Mg4S3Te [P3m1] by WC (remark: doubtful: it includes the strain energy of another functional's geometry) => enthalpy of formation -1.2 eV atom⁻¹
Sc5Al2N7 [R-3m, no. 166] by WC => enthalpy of formation -2.1 eV atom⁻¹
lead zirconate titanate 50/50 [R3m, no. 160] by DFT-PBE => enthalpy of formation -2.4 eV atom⁻¹
Ba4EuGa5Pb [Amm2, no. 38] by PBE+U => enthalpy of formation -0.5 eV atom⁻¹
Ta2VAl9 [Fmmm, no. 69] by MACE-MPA-0 (machine-learned potential) => enthalpy of formation -0.3 eV atom⁻¹
PdPbBi [I4mm, no. 107] by DFT-r2SCAN (remark: doubtful: it includes the strain energy of another functional's geometry) => enthalpy of formation -0.2 eV atom⁻¹
In5AlN4As2 [Cm, no. 8] by PET-OMAD-S (machine-learned potential) => enthalpy of formation -0.1 eV atom⁻¹
MnFePt [I4mm] by MACE-MPA-0 (machine-learned potential) => enthalpy of formation -0.1 eV atom⁻¹
Te2Ta2S9 [Fdd2, no. 43] by MACE-MPA-0+D3(BJ) (machine-learned potential) => enthalpy of formation -0.5 eV atom⁻¹
La3Co2Ga2 [Pbcm, no. 57] by DFT-PBE => enthalpy of formation -0.4 eV atom⁻¹
Ge2ZrHfO6 [Pmm2, no. 25] by MACE-MPA-0 (machine-learned potential) => enthalpy of formation -2.4 eV atom⁻¹
Mg3HgSTe3 [P3m1, no. 156] by DFT-r2SCAN (remark: doubtful: it includes the strain energy of another functional's geometry) => enthalpy of formation -0.9 eV atom⁻¹